{"formula": "the aqueous cleavage of the Hf-O bond of Hf(OH)3-OHf(OH)3 (a cluster model of HfO2) by acid hydrolysis with H3O⁺", "case": "2 further explicit waters, etchant at 1 mol/L, hydrolysis", "xc": "ωB97M-V/SMD//B3LYP-D4", "remark": "this method missed its lab check; the metal has fewer neighbors than in many solids, so may react far more easily than its film; the metal may hold too few waters; ωB97M-V's barriers on metals are below measured ones; forms with a further bridge, which can be much lower, were left out", "gas-phase electronic term ΔE‡_gas of the Gibbs energy of activation at 25 °C [kJ mol⁻¹]": 63.5, "implicit-solvent correction to the activation free energy at 25 °C [kJ mol⁻¹]": -5.4, "zero-point vibrational energy (ZPVE) contribution to the Gibbs energy of activation at 25 °C [kJ mol⁻¹]": -3.0, "thermal enthalpy correction to ΔG‡ (excluding ZPE) at 25 °C [kJ mol⁻¹]": -0.8, "ΔG‡ − ΔH‡ at 25 °C (entropic term, −TΔS‡) [kJ mol⁻¹]": 0.4}